DFT results

formula, case, functional, electronic density of states near the Fermi level (within about 0.4 eV) [states/eV per atom]
ZnTi2N MAX phase, "point defect Nb_{Ti}, site fraction 1/16", optPBE-vdW, 0.572